Computed values

| crystal | space group | functional | result |
|---|---|---|---|
| orthorhombic Mg-Rh-Cu-Au compound MgRhCuAu | Pmmm, no. 47 | DFT (r2SCAN) | interband imaginary permittivity ε″ at 3 eV 12; interband imaginary permittivity ε″ at 5 eV 5.6 |
| monoclinic barium iron tantalum oxide Ba3Fe2Ta6O21 | C2/c, no. 15 | r2SCAN+U | formation energy from the elements -3.10 eV per atom |